Simulation summary

At the PBEsol level, Mo2As3P (space group P1) shows an energy of formation of -0.3 eV per atom.

At the HISS level, a neutral Zn vacancy defect (Vac_Zn) (next to 4 Al, 4 Ta and 4 Zn) in Ta2Zn3Al3 (space group Pmmm) (32 atoms/cell) shows a density of states within about 0.4 eV of the Fermi level of 0.212 states/eV per atom.

At the HLE17 level, a (100)-oriented Hf2Co2Au surface (space group P4/mbm) (3.5-Å-thick slab) (remark: doubtful) shows a spin polarisation near the Fermi level of -7.57 %.

According to HSE06, the neutral Ar interstitial (Ar_i) in RaMnTeO6 (space group P312) (27 atoms/cell) has a theoretical widest gap near the Fermi level of 3.683 eV, a theoretical gap between filled and empty levels of 3.683 eV, a net spin moment of the cell of 9 μB and a largest spin moment on one atom of 2.752 μB.

At the GAM level, Zr substituting for Ca (10-fold site) in Ca3SiO (space group Imma) (1 in 18) (remark: doubtful: it includes the strain energy of another functional's geometry) shows a substitution energy of 1.4 eV.

At the r²SCAN level, Sn2GeSi (space group P-6m2) shows a density of states within about 0.4 eV of the Fermi level of 0.044 states/eV per atom.

At the MACE-MPA-0 (machine-learned potential) level, Mo3WCr2Pd2N2 (space group Fmmm) shows a volume of 13 Å³ per atom.

According to HSE06, the (100) surface of Sn5Se5S (space group C2/m) (6.1 Å film) has a density of states within about 0.2 eV of the Fermi level of 0.269 states/eV per atom.

At the PBEsol level, MgNiO3 (space group Pnma) shows a volume of 9 Å³ per atom.

At the PBEsol level, the (010) surface of YbTaO4 (space group P2/c) (16.0 Å film) (remark: 4f levels left out) shows an electron affinity of 3.7 eV.

According to r²SCAN, Pb substituting for Na in NaVO2F2 (space group P21) (1 in 4) has a substitution energy of 1.6 eV.

At the r²SCAN level, a (100)-oriented Sc4STe5 surface (space group C2/m) (8.4-Å-thick slab) shows a surface energy of 0.2 J/m².